Task: estimate the TPSS result for Heusler MnCo2Si (space group Fm-3m).
Answer: calculated E<sub>g</sub> 0.00 eV
Experiment gives it a band gap of 0 eV (full-Heusler, metallic, no gap).

Q: What does optB88-vdW+SOC give for ZnPdU (space group P-62m) (remark: not the ground state)?
A: The calculated E<sub>g</sub> is 0.00 eV.